niobium arsenide in I4_1md, free-standing (001) nanofilm (thickness 0.59 nm), 4 atomic layers, unlike faces with the top one Nb-terminated, 300 K, current along the more conductive in-plane <100> axis; PBEsol on rescaled r²SCAN geometries (remark: not checked against measurements); ballistic-limit G/W 4.73 G₀/nm; ballistic conductance per unit area 0.627 ×10¹⁵ S/m²; specific ballistic conductance (G/A) divided by its bulk value 11.5; electrical conductivity normalized to the bulk value for the same constant relaxation time 7.35; majority-spin fraction of the ballistic conductance 54 %
the gas-phase dissociative electron attachment e⁻ + TeCl(OMe) → TeCl⁻ + OCH3; PBE0-D3(BJ)//ωB97X-D3(BJ) (remark: not checked against measurements); thermodynamic threshold energy at 0 K -0.19 eV
hydroxylated monoclinic ZrO2(-111), with 4.5 bridging OH per nm², HfCl4 adsorbed on a full inhibitor layer of (dimethylamino)trimethylsilane (bound by SiMe3(NMe2) + H* → SiC3H9* + C2H7N; 3.0 per nm²), less one molecule per cell,, 1.33 nm² cell; transition-state theory on optB88-vdW//r²SCAN+rVV10 (remark: not checked against measurements; with estimated vibrations); Arrhenius activation energy of molecular desorption at 250 °C 1.85 eV; common logarithm of k_des in s⁻¹ for the molecularly adsorbed species leaving intact at 150 °C -4.8; common logarithm of k_des in s⁻¹ for the molecularly adsorbed species leaving intact at 250 °C -0.5; common logarithm of k_des in s⁻¹ for the molecularly adsorbed species leaving intact at 350 °C 2.3
a-Si3N4 with 4.3 NH2/nm² and 4.3 NH/nm², reaction N-H* + Hf(NMe2)4 → N-Hf(NMe2)3* + HNMe2 (Hf(NMe2)4 = tetrakis(dimethylamido)hafnium) at a full inhibitor layer of butanal (bound by butanal → C4H8O*; 0.9 per nm²), 1.16 nm² cell; r²SCAN+rVV10 (remark: not checked against measurements; its edge-sharing tetrahedra may be unusually reactive; one patch of a glass that a learned potential made; the slab has a lower form); apparent barrier (transition state vs. separated reactants) -0.93 eV; activation barrier relative to the adsorbed state 0.27 eV; shift of the transition-state energy by the inhibitor, inhibited less uninhibited surface, each at its best site -0.02 eV; energy change of reaction from isolated reactants to adsorbed products -1.01 eV; net reaction energy with reactants and products at infinite separation -1.00 eV